Computed values

At the LDA level, Hf3S2SeTe3 (R3) (remark: doubtful: it includes the strain energy of another functional's geometry) shows a formation energy of -1.17 eV per atom. At the PBEsol level, CaTe (P6_3/mmc) (under 1.5 GPa pressure, NiAs-type starting geometry) shows a static dielectric constant of 12.0.